First-principles data

Task: estimate the r2SCAN result for FrRb2Ag3Sb2 (R-3m).
Answer: bulk modulus K 19 GPa

Q: What does GW (G0W0 from r²SCAN) give for Rb2TeO2F4 (I4/m) (-2.25% uniaxial strain along [100], other dimensions held)?
A: The calculated minimum direct energy gap is 7.484 eV and the median energy of optical transitions is 17.62 eV.

Task: estimate the PET-OMat-S (machine-learned potential) result for CrAs2 (Cmc21).
Answer: modulus of rigidity (Hill average) 67.91 GPa, E_VRH 172.2 GPa, energy difference ΔE with respect to the C2/m phase 54.59 meV/atom, polycrystalline Poisson's ratio ν (Hill average) 0.268, longitudinal sound speed in the polycrystalline material 5.439 km/s and transverse sound velocity v_t of the polycrystalline aggregate 3.064 km/s

Task: estimate the PBEsol result for V8Pt (I4/mmm) (remark: without LO-TO splitting).
Answer: highest-frequency Γ mode without LO–TO splitting 346 cm^-1